## reaction Al(CH3)2(Cp)* → Al(CH3)2* + (Cp)* on Al/Cu-terminated η2-CuAl(001) (axes b < c < a)
rev-vdW-DF2 results
Al-C distance in the transition state (breaking bond): 3.32 Å
magnitude of the transition state's imaginary frequency (rigid slab): 49 cm-1
net Bader charge on the adsorbate in the transition state: -1.41 e
zero-point correction to the forward barrier: -0.04 eV

## elementary step Al(C2H5)3* → Al(C2H5)2* + C2H5* on RhAl(110) (Al/Rh termination) precovered with 4.0 C2H5 per nm², supercell area of 1.01 nm²
rev-vdW-DF2 results
remark: the barrier may be too high, as the path starts above the reactants' lowest state; the layer rearranges into a higher form than its reference, and a lower one may exist; the saddle is mainly another motion than the bond's breaking
Al-C distance in the transition state (breaking bond): 2.16 Å
magnitude of the transition state's imaginary frequency (rigid slab): 80 cm-1
net Bader charge on the adsorbate in the transition state: 0.12 e
zero-point correction to the forward barrier: 0.00 eV

## the reaction Al(CH3CH(CH2)CH3)3Br* + TaBr4* → Al(CH3CH(CH2)CH3)2Br* + Ta(CH3CH(CH2)CH3)Br4* on Al-terminated Al3Ta(110)
rev-vdW-DF2 results
remark: a much lower path may exist
Al-C distance in the transition state (breaking bond): 3.26 Å
C-Ta distance in the transition state (forming bond): 3.09 Å
magnitude of the transition state's imaginary frequency (rigid slab): 45 cm-1
net Bader charge on the adsorbate in the transition state: -2.43 e
zero-point correction to the forward barrier: 0.05 eV

## reaction Al(C2H5)2(EtCp)* → Al(C2H5)2* + (EtCp)* on Al/Ru-terminated RuAl(110)
rev-vdW-DF2 results
Al-C distance in the transition state (breaking bond): 2.77 Å
magnitude of the transition state's imaginary frequency (rigid slab): 125 cm-1
net Bader charge on the adsorbate in the transition state: -0.07 e
zero-point correction to the forward barrier: 0.00 eV

## Al(CH3CH(CH2)CH3)F2* -> AlF2* + CH3CH(CH2)CH3* on D023-ZrAl3(110), Al terminated
rev-vdW-DF2 results
Al-C distance in the transition state (breaking bond): 2.50 Å
magnitude of the transition state's imaginary frequency (rigid slab): 87 cm-1
net Bader charge on the adsorbate in the transition state: -1.27 e
zero-point correction to the forward barrier: 0.00 eV

## the reaction Al(CH3)* → Al* + CH3* on Pt(111)
rev-vdW-DF2 results
remark: a much lower path may exist
Al-C distance in the transition state (breaking bond): 2.56 Å
magnitude of the transition state's imaginary frequency (rigid slab): 69 cm-1
net Bader charge on the adsorbate in the transition state: 1.40 e
zero-point correction to the forward barrier: -0.01 eV

## decomposition Al(CH3)2Cl* → Al(CH3)Cl* + CH3* at 1.2 iPr-dad nm⁻² precoverage on Al/Ni-terminated NiAl(110), 1.64 nm² cell, iPr-dad: 1,4-diisopropyl-1,4-diazabutadiene
rev-vdW-DF2 results
Al-C distance in the transition state (breaking bond): 2.86 Å
magnitude of the transition state's imaginary frequency (rigid slab): 67 cm-1
net Bader charge on the adsorbate in the transition state: -0.01 e
zero-point correction to the forward barrier: -0.02 eV